Calculations on Ba2GdMoO6 [C2/m] with r2SCAN+U yield a maximum spin polarization of the current over all directions of 0.0 %, a largest altermagnetic splitting between spin-up and spin-down bands of 0.00 eV and an average altermagnetic spin splitting of 0.000 eV.